* N on O's site in amorphous In-Zn oxide (In:Zn = 1:2), at an O site originally bonded to Zn at 1.92 Å, Zn at 1.99 Å, Zn at 2.08 Å, In at 2.10 Å, Fermi level at the conduction band minimum, against ½N2 and ½O2: DD-PBE0 (remark: a learned potential made the glass; not checked against measurements, and a related check on crystals missed; one site in one model) E^f (q = +1) 4.96 eV, E^f (q = -1) 3.58 eV